Calculated properties

When an ordered monolayer of the amine C8H19N (R-NH2 → RNH2*, R = octyl) on bare Cu(110) (4.46 molecules per nm², 2 per cell) is calculated with rev-vdW-DF2 (remark: this kind of calculation missed its lab check; such tilts were far too large), the mean polar angle of the tail axes w.r.t. the surface normal is 37.5 degrees.